Computed values

F_N-S_N in GaN (charge +1, atom: Ga with 2 N at 1.96 Å, 1 S at 2.38 Å, 1 F at 2.41 Å and 1 Ga at 2.49 Å, 2.4 Å from the defect) was studied in HSE06 ΔSCF on r2SCAN geometries (remark: such values missed their lab check, which had only other elements), where its core-level Ga 2p binding-energy shift (relative to the perfect crystal) equals 0.17 eV.

A Ga atom (with a share of the trapped electrons; neighbours O at 1.85, 1.86 and 1.94 Å; nearest metal Ga at 2.31 Å; 1.98 Å from the defect) at an O vacancy holding one H (charge -1; as H on metal; the missing O was bonded to 2 Ga and 1 Zn; nearest metals Ga at 1.4 Å, Ga at 2.0 Å, Zn at 2.0 Å, Ga at 3.3 Å and Ga at 3.5 Å) in amorphous Ga-Zn oxide (Ga:Zn = 1:1) was studied in LAK ΔSCF on r2SCAN geometries (remark: not checked against measurements; a learned potential made the glass; metals trap two of the electrons; includes a lasting rearrangement of the glass; without the cell's charged background, about 0.2 eV higher per unit of positive charge), where its core-level Ga 2p binding-energy shift (relative to its element's mean in the defect-free film) equals -0.65 eV.

Within r2SCAN ΔSCF, a Ga atom (with a share of the trapped electrons; neighbours O at 1.93, 1.94, 2.02 and 2.04 Å; nearest metal In at 2.80 Å; 3.29 Å from the defect) at interstitial H (charge -1; as a hydroxyl; nearest metals Ga at 2.5 Å, In at 2.7 Å, In at 2.8 Å, In at 3.0 Å and In at 3.1 Å) in a-In-Ga-O (cation ratio In:Ga = 2:1) (remark: not checked against measurements; a learned potential made the glass; it may ionize in a larger cell; metals trap two of the electrons, and in HSE06 such forms are almost never as stable as charge +1; includes a lasting rearrangement of the glass; without the cell's charged background, about 0.2 eV higher per unit of positive charge) is found to have a core-level Ga 2p binding-energy shift (relative to its element's mean in the defect-free film) of -0.57 eV.

A Ga atom (neighbours O at 1.83, 1.84, 1.86 and 1.87 Å; nearest metal In at 3.21 Å) in amorphous 10:1:1 indium-gallium-zinc oxide (defect-free, quenched sample 7) was studied in HSE06 ΔSCF on r2SCAN geometries (remark: not checked against measurements; a learned potential made the glass), where its core-level Ga 2p binding-energy shift (relative to its element's mean in the defect-free film) equals -0.12 eV.

Within r2SCAN ΔSCF, the nearest metal to an H on metal at interstitial H (charge -1) in amorphous InGaZnO4 with a low mass density of 5.53 g cm⁻³ (remark: not checked against measurements; a learned potential made the glass; without the cell's charged background, about 0.2 eV higher per unit of positive charge; most sites include a lasting rearrangement of the glass; most sites probably have a lower form) is found to have a core-level Ga 2p binding-energy shift (relative to its element's mean in the defect-free film, mean over 8 sites where that is Ga) of -0.15 eV, a core-level Ga 2p binding-energy shift (relative to its element's mean in the defect-free film, lowest of 8 sites where that is Ga) of -0.43 eV, a core-level Ga 2p binding-energy shift (relative to its element's mean in the defect-free film, highest of 8 sites where that is Ga) of 0.19 eV and a core-level Ga 2p binding-energy shift (relative to its element's mean in the defect-free film, mean over the 4 sites where it's bonded to 3 O and 1 H) of -0.07 eV.

Within HSE06 ΔSCF on r2SCAN geometries, a Ga atom (with a share of the trapped electrons; neighbours O at 1.86, 1.88 and 1.89 Å; nearest metal Zn at 2.45 Å; 1.65 Å from the defect) at an O vacancy (charge 0; the missing O was bonded to 2 In, 1 Ga and 1 Zn; nearest metals Zn at 1.6 Å, Ga at 1.7 Å, In at 2.4 Å, In at 2.6 Å and In at 3.5 Å) in amorphous In-Ga-Zn oxide (In:Ga:Zn = 2:3:1) (remark: not checked against measurements; a learned potential made the glass) is found to have a core-level Ga 2p binding-energy shift (relative to its element's mean in the defect-free film) of -0.67 eV.

Within LAK ΔSCF on r2SCAN geometries, a Ga atom (with a share of the trapped electrons; neighbours O at 1.89, 1.89 and 1.91 Å; nearest metal In at 2.58 Å; 3.81 Å from the defect) at an O vacancy holding one H (charge -1; as H on metal; the missing O was bonded to 3 Ga; nearest metals Ga at 1.7 Å, Ga at 1.8 Å, Ga at 2.2 Å, In at 3.2 Å and Ga at 3.4 Å) in a-In-Ga-O (cation ratio In:Ga = 1:5) (remark: not checked against measurements; a learned potential made the glass; metals trap two of the electrons, and in HSE06 such forms are almost never as stable as charge +1; without the cell's charged background, about 0.2 eV higher per unit of positive charge) is found to have a core-level Ga 2p binding-energy shift (relative to its element's mean in the defect-free film) of -1.01 eV.

A Ga atom (neighbours O at 1.87, 1.87, 1.91 and 2.01 Å; H at 1.80 Å; nearest metal In at 2.95 Å; 1.8 Å from the defect) at interstitial H (charge -1; as H on metal; nearest metals Ga at 1.8 Å, In at 1.9 Å, Ga at 2.8 Å, Ga at 3.0 Å and Zn at 3.2 Å) in amorphous 1:4:1 indium-gallium-zinc oxide was studied in r2SCAN ΔSCF (remark: not checked against measurements; a learned potential made the glass; usually not the lowest form at this charge; without the cell's charged background, about 0.2 eV higher per unit of positive charge), where its core-level Ga 2p binding-energy shift (relative to its element's mean in the defect-free film) equals -0.15 eV.

A Ga atom (neighbours O at 1.85, 1.87 and 1.91 Å; H at 1.54 Å; nearest metal Ga at 3.02 Å; 1.54 Å from the defect) at interstitial H (charge -1; as H on metal; nearest metals Ga at 1.5 Å, Ga at 2.2 Å, Ga at 2.7 Å, Ga at 2.8 Å and Ga at 2.9 Å) in non-crystalline Ga2O3 was studied in HSE06 ΔSCF on r2SCAN geometries (remark: not checked against measurements; a learned potential made the glass; usually not the lowest form at this charge; without the cell's charged background, about 0.2 eV higher per unit of positive charge), where its core-level Ga 2p binding-energy shift (relative to its element's mean in the defect-free film) equals -0.32 eV.

A Ga atom (with a share of the trapped electrons; neighbours O at 1.89, 1.91 and 1.92 Å; nearest metal Ga at 2.55 Å; 1.58 Å from the defect) at an O vacancy holding one H (charge -1; as H on metal; the missing O was bonded to 3 Ga; nearest metals Ga at 1.6 Å, Ga at 1.7 Å, Ga at 2.2 Å, Zn at 3.3 Å and Ga at 3.5 Å) in a-Ga-Zn-O (cation ratio Ga:Zn = 2:1) was studied in LAK ΔSCF on r2SCAN geometries (remark: not checked against measurements; a learned potential made the glass; metals trap two of the electrons; without the cell's charged background, about 0.2 eV higher per unit of positive charge), where its core-level Ga 2p binding-energy shift (relative to its element's mean in the defect-free film) equals -0.44 eV.

Within HSE06 ΔSCF on r2SCAN geometries, a Ga atom (neighbours O at 1.84, 1.84 and 1.95 Å; H at 1.60 Å; nearest metal Zn at 2.83 Å; 1.6 Å from the defect) at an O vacancy holding one H (charge +1; as H on metal; the missing O was bonded to 1 In, 1 Ga and 2 Zn; nearest metals Ga at 1.9 Å, Zn at 2.3 Å, In at 2.5 Å, Zn at 2.6 Å and Ga at 3.2 Å) in amorphous 3:2:1 indium-gallium-zinc oxide (remark: not checked against measurements; a learned potential made the glass; includes a lasting rearrangement of the glass; without the cell's charged background, about 0.2 eV higher per unit of positive charge) is found to have a core-level Ga 2p binding-energy shift (relative to its element's mean in the defect-free film) of 0.49 eV.

Within r2SCAN ΔSCF, a Ga atom (neighbours O at 1.87, 1.88, 1.90 and 1.92 Å; nearest metal Ga at 2.94 Å; 2.16 Å from the defect) at an O vacancy (charge +2; the missing O was bonded to 3 Ga; nearest metals Ga at 1.9 Å, Ga at 2.2 Å, Ga at 2.3 Å, Ga at 3.0 Å and Ga at 3.5 Å) in amorphous Ga-Zn oxide (Ga:Zn = 5:1) (remark: not checked against measurements; a learned potential made the glass; without the cell's charged background, about 0.2 eV higher per unit of positive charge) is found to have a core-level Ga 2p binding-energy shift (relative to its element's mean in the defect-free film) of 0.56 eV.

Within PBEsol ΔSCF on r2SCAN geometries, the point defect Cd_Ga in CuAu-I ordered In0.5Ga0.5As (In and Ga in alternate (001) planes (the real alloy is mostly random), charge -1, atom: Ga with 4 As at 2.42 to 2.49 Å, 4.2 Å from the defect) (remark: such values missed their lab check, which had only other elements; one k-point can split like atoms by about 0.3 eV) is found to have a core-level Ga 2p binding-energy shift (relative to the perfect crystal) of -0.26 eV.

A metal with a share of the trapped electrons at an O vacancy holding one H (charge -1; with two electrons trapped on metals) in a-In-Ga-O (cation ratio In:Ga = 3:1) was studied in HSE06 ΔSCF on r2SCAN geometries (remark: not checked against measurements; a learned potential made the glass; without the cell's charged background, about 0.2 eV higher per unit of positive charge; most sites may ionize in a larger cell; some sites aren't minima in HSE06; some sites include a lasting rearrangement of the glass; most sites are probably less stable than at charge +1), where its core-level Ga 2p binding-energy shift (relative to its element's mean in the defect-free film, mean over 8 sites where that is Ga) equals -0.53 eV, its core-level Ga 2p binding-energy shift (relative to its element's mean in the defect-free film, lowest of 8 sites where that is Ga) equals -0.91 eV, its core-level Ga 2p binding-energy shift (relative to its element's mean in the defect-free film, highest of 8 sites where that is Ga) equals -0.12 eV, its core-level In 3d binding-energy shift (relative to its element's mean in the defect-free film, mean over 25 sites where that is In) equals -0.50 eV, its core-level In 3d binding-energy shift (relative to its element's mean in the defect-free film, lowest of 25 sites where that is In) equals -0.89 eV and its core-level In 3d binding-energy shift (relative to its element's mean in the defect-free film, highest of 25 sites where that is In) equals 0.25 eV.